According to r²SCAN, rhombohedral NaBO2 (R-3c) (window: 1100 1550) has a phonon frequency ω of the strongest Raman-active mode with 1100 < ω < 1550 cm⁻¹ of 1475 1/cm, an absolute Raman efficiency of the dominant line in the 1100–1550 cm⁻¹ window of 0.5 10⁻⁹ per cm and steradian, a combined scattering efficiency of all Raman peaks from 1100 to 1550 cm⁻¹ (longitudinal optical phonons omitted) of 0.6 10⁻⁹ per cm and steradian, a Raman area ratio A_peak/A_total (strongest peak within 1100–1550 cm⁻¹ over full spectrum) of 1 % and a highest zone-centre vibrational wavenumber excluding the longitudinal-optical (LO) shift of 1582 1/cm.